Simulation summary

## Ba2AuP [R3m, no. 160]
HSE06 results
theoretical minimum direct energy gap: 1.355 eV

## InAlN2 [R3m, no. 160]
HSE06 results
theoretical minimum direct energy gap: 1.945 eV
experiment: Al0.5In0.5N (alloy, wurtzite, P63mc): optical gap = 2.56 eV (film, sputtered on sapphire, degenerate n-type 10^20-10^21 cm-3, Burstein-Moss shifted)